Simulation summary

compound	system	functional	remark	segregation energy at the most stable site, relative to the most stable site in bulk Ru (negative = bound) [eV]
Cu solute at the (20-21)[1-210] STGB in hcp Ru	solute coverage 1.39 atoms/nm²	DFT (PBEsol)	the same calculation in r2SCAN missed its lab check	-0.55